DFT results

Calculations on H interstitial near the amorphous La2O3/amorphous SiO2 interface (on the a-La2O3 side, 1.8 Å from interface 2, bonds: 1 O at charge +1, 3 La at charge -1) with r2SCAN meta-GGA (remark: one site in one model; a metastable level in HSE06; includes a wider rearrangement of the stack; the H stays a proton, with its electrons on the stack's own atoms; not converged with the cell's size; the same calculation in HSE06 missed its lab check) yield a (+1/0) charge transition level above the a-La2O3 VBM of 3.37 eV.